DFT results

HISS run on RhPt2Cu4Ni in I4/mmm (remark: doubtful: it includes the strain energy of another functional's geometry) finished: energy of mixing from RhPt2Cu5 and RhPt2Ni5 in the I4/mmm structure = 132.8 meV/atom